{"compound": "SiI3CH2CHCH2 adsorbed on δ-Ni2Si(100) (b < a < c setting) with Ni termination", "method": "r²SCAN+rVV10//rev-vdW-DF2", "remark": "the same calculation in rev-vdW-DF2 missed its lab check; some starts fell apart, so it may be short-lived", "adsorption energy E_ads (negative = bound) [eV]": -2.69, "formation energy w.r.t. CH4(g) + SiH4(g) + HI(g) + H2(g) [eV]": -1.62}
{"compound": "Mo(CO)6* on the Mo/N-terminated β-Mo2N(001) surface", "method": "rev-vdW-DF2", "remark": "this method missed its lab check", "adsorption energy E_ads (negative = bound) [eV]": -3.51, "E_form using solid Mo and CH4, H2O and H2 gases as references [eV]": 7.92}
{"compound": "CH2CCHCCH/Mo(110) adsorption system", "method": "r²SCAN+rVV10//rev-vdW-DF2", "remark": "the same calculation in rev-vdW-DF2 missed its lab check", "adsorption energy E_ads (negative = bound) [eV]": -6.51, "formation energy relative to CH4(g) and H2(g) [eV]": 3.83}
{"compound": "Al(C2H5)3 on Al/Sc-terminated Al3Sc(111) at an initial Al adatom coverage of 16.4 × 10¹⁴ cm⁻²", "system": "1.16 nm² cell", "method": "optB88-vdW//rev-vdW-DF2", "remark": "the same calculation in rev-vdW-DF2 missed its lab check on clean surfaces; the surface itself rearranges; an adsorbed state may be short-lived", "adsorption energy E_ads (negative = bound) [eV]": -1.59, "adsorption energy penalty vs. the clean surface (positive = weaker binding) [eV]": -0.10}
{"compound": "CH4 adsorbed on CH3-terminated Si(111), with one CH3 on each top Si atom", "system": "coverage 0.87 per nm², intact", "method": "ωB97M-V//r²SCAN+rVV10", "remark": "not checked against measurements", "adsorption energy (negative if bound) [eV]": -0.11}
{"compound": "Si2Cl6 adsorbed on Si0.5Ge0.5(100)-(2×1), with one H on each dimer atom", "system": "coverage 0.82 per nm², intact", "method": "r²SCAN+rVV10", "remark": "not checked against measurements; one random arrangement of the alloy", "adsorption energy (negative if bound) [eV]": -0.49}
{"compound": "H2O adsorbed on a free monolayer of WS2", "system": "coverage 0.72 per nm², intact", "method": "RPA+rSE@PBEsol//r²SCAN+rVV10", "remark": "not checked against measurements; probably bound too strongly, as single excitations are large", "adsorption energy (negative if bound) [eV]": -0.14}
{"compound": "atomic H adsorbed on GaN(0001), with three Cl for every four top Ga atoms", "system": "coverage 0.95 per nm²", "method": "r²SCAN+rVV10", "remark": "not checked against measurements; the slab has an unscreened polarization field; a bond of the surface opens", "adsorption energy (negative if bound) [eV]": -0.91, "ΔE_ads relative to ½ H2(g) [eV]": 1.43}